Calculated properties

tetragonal Cu2MgSnSe4 (I-4) was studied in DFT (r2SCAN), where its magnetization M equals 0.00 μ_B/atom.